Simulation summary

Task: estimate the PBE+rVV10L result for substitutional selenium on the arsenic site in AsBr₃Y₂ (P4/mmm) (substitution level 1/4).
Answer: density of states within about 0.4 eV of the Fermi level 0.178 states/eV per atom

Task: estimate the r2SCAN result for the (100) surface plane of HgSO₄ (mercuric sulfate) (Pmn2₁) (slab thickness = 9.8 Å).
Answer: ionization potential 7.85 eV

Task: estimate the TPSS result for Al₅As₂P₃ (112̄0) (R3m) (slab thickness = 7.9 Å) (remark: doubtful: it includes the strain energy of another functional's geometry).
Answer: surface energy 0.81 J/m²

Task: estimate the optB86b-vdW result for O3-lithium cobaltate (112̄0) (slab thickness = 8.4 Å) (remark: doubtful: it includes the strain energy of another functional's geometry).
Answer: surface energy 2.52 J/m²

Task: estimate the LDA result for an isolated sheet of BN (boron nitride).
Answer: ionization potential 6.13 eV

Task: estimate the PBEsol result for AgBr₂Cu (112̄0) (R3m) (slab thickness = 8.1 Å).
Answer: electron affinity 4.50 eV

Task: estimate the PBEsol result for HfO₈SnZr₂ (P1̄).
Answer: hole mass (harmonic mean over directions) 1.832 m_e and energy of mixing from HfZr3O8 and HfSn3O8 in the C2/m structure 13.45 meV/atom

Q: What does HSE06@PBE give for the (001) surface of rock-salt NaBr (Fm-3m) (9.1 Å film)?
A: The ionization potential is 7.26 eV.

Task: estimate the PBEsol result for In₂Li₂N₈NbTa₃ (C222).
Answer: density 9.759 g/cm³, mean distance to the nearest neighbour 2.147 Å, lattice constant a 6.172 Å, lattice constant b 8.866 Å, lattice constant c 6.164 Å and mean distance from Ta to its 6 nearest neighbours 2.168 Å

Q: What does PBE+D3(BJ) give for substitutional vanadium on the molybdenum site in MoSe₄W (P6̄m2) (1-in-4 doping, with -1.6% equibiaxial strain parallel to (0001))?
A: The lattice constant a is 3.227 Å, the lattice constant c is 12.71 Å, the mean distance from the doped site to its 6 nearest neighbours is 2.469 Å and the change in volume per atom is -0.888 %.

Q: What does PBE+D3(BJ) give for a neutral selenium-site vacancy (site 2 of 3) in Pt₂SSe₃ (P3̄m1) (simulation box of 36 atoms)?
A: The mean outward shift of the defect site's first shell of neighbours is -0.032 Å and the largest shift of a host atom is 0.088 Å.

Q: What does PBE0@PBE give for GeO₄Sn (100) (P4̄2₁m) (slab thickness = 9.3 Å)?
A: The calculated band gap is 3.73 eV.

Q: What does PBEsol give for GaPRu₂ (P2₁)?
A: The shortest distance between two atoms is 2.299 Å.

Q: What does PBE give for gamma-bismuth pyrostannate?
A: The hole mass (harmonic mean over directions) is 3.590 m_e.

Task: estimate the PBE+D3(BJ) result for O₃SeTa₂ (P3m1).
Answer: volume 14.3 Å³ per atom

Q: What does r2SCAN give for substitutional arsenic on the tellurium site in a sheet of In₂SeTe (substitution level 1/9) (remark: doubtful)?
A: The work function is 5.54 eV.